CsHgInCl6 [P312], (11-20) surface, 13.5 Å film by HSE06 hybrid DFT => ionization potential (IP) 8.2 eV
Sc4CuC2Sb [P-6m2], In substituting for Sb, 1 in 4 by r2SCAN+SOC => density of states within about 0.4 eV of the Fermi energy 0.463 states/eV per atom
RbNbI5Cl [P1] by PET-OMAD-S (machine-learned potential) => volume per atom 38 A^3/atom
SrMg6Ga2 [P4/mmm] by HSE06 hybrid DFT => density of states within about 0.4 eV of the Fermi energy 0.335 states/eV per atom